First-principles data

Q: What does TASK give for an O dangling bond (backed by one Si) near the interface of SiO2 on 3C-SiC(001) (in the amorphous SiO2, 3.6 Å away from interface 1) (remark: one site in one model; its depth differs with its charge; the same calculation in HSE06 missed its lab check)?
A: The transition level above valence band of 3C-SiC (0/-1) is 1.03 eV.